We ran r²SCAN on TiBeSi₂ (space group P4/nmm) and found that its ΔEf is -0.41 eV atom⁻¹.
We ran r²SCAN+U+rVV10 on PbMn₂O₄ (space group P2₁/m) and found that its ΔEf is -1.76 eV atom⁻¹.
We ran LDA on YBiSe3 (space group Pnma) and found that its ΔEf is -1.14 eV atom⁻¹.
When AgSnF₆ (space group P1̄) is calculated with PBE, the ΔEf is -1.93 eV atom⁻¹.
When TiTaOs₂ (space group Fm3̄m) is calculated with PBE, the ΔEf is -0.48 eV atom⁻¹.
When Ca₂Hf₃O₈ (space group Pm) is calculated with r²SCAN, the ΔEf is -3.65 eV atom⁻¹.
When lithium aluminum disulfide (LiAlS₂) (space group I4̄2d) is calculated with HSE06, the ΔEf is -1.43 eV atom⁻¹.
When SiH₂IF (space group P2₁/m) is calculated with r²SCAN+D4, the ΔEf is -0.94 eV atom⁻¹.
When Ni2Si (space group Pnma) is calculated with r²SCAN, the ΔEf is -0.51 eV atom⁻¹. When it is measured, the formation enthalpy is -139 kJ/mol, or -0.481 eV/atom.
We ran PBE on Sc₂FeH₂ (space group I4/mmm) and found that its ΔEf is -0.34 eV atom⁻¹.
We ran r²SCAN on KLiS (space group P213) and found that its ΔEf is -1.36 eV atom⁻¹.
When Cu₂ZrF₆ (space group P3̄1m) is calculated with HSE06+D3, the ΔEf is -2.57 eV atom⁻¹.